DFT results

| compound | space group | system | theory | remark | result |
|---|---|---|---|---|---|
| unsupported (-101) nanosheet comprising 8 cationic layers of m-Hf₀.₅Zr₀.₅O₂ (P21/c) | - | interleaved Hf and Zr planes, top and bottom surfaces each with 4 H₂O adsorbed per 35 Å² cell | one-shot HSE06 on r2SCAN+rVV10 orbitals and geometries | the same calculation in r2SCAN+rVV10 missed its lab check | surface energy σ (mean of both faces, relative to the crystal and free H2O at 0 K) -0.45 J/m2; average adsorption energy E_ads per H₂O molecule, referenced to the clean slab (negative if favourable) -1.018 eV |
| t-ZrO₂ (100) slab in vacuum (P42/nmc, 8 cation layers) | - | hkl in the 3.6 × 3.6 × 5.2 Å cell setting, 2 H₂O/37 Å² adsorbed on each face | PBEsol on r2SCAN+rVV10 geometries | the same calculation in r2SCAN+rVV10 missed its lab check | surface energy σ (mean of both faces, relative to the crystal and free H2O at 0 K) 0.12 J/m2 |
| unsupported (110) nanosheet comprising 8 cationic layers of m-HfO₂ (P21/c) | - | double-sided NH₃ adsorption, 1 per side per 38 Å² cell | one-shot HSE06 on r2SCAN+rVV10 orbitals and geometries | not checked against measurements | surface energy σ (mean of both faces, relative to the crystal and free NH3 at 0 K) 0.94 J/m2; excess energy over the bulk monoclinic (P21/c) polymorph and free NH₃ molecules at 0 K 279.0 meV per cation; average adsorption energy E_ads per NH₃ molecule, referenced to the clean slab (negative if favourable) -1.351 eV |
| ZrSi2 | Cmcm | (131) surface, outer planes as cut: Si/Zr/Si2/ZrSi at depths of 0.0/0.1/0.2/0.4 Å, axes: 3.7 × 14.8 × 3.7 Å | RPBE//rev-vdW-DF2 | not checked against measurements | surface energy σ 1.36 J/m2 |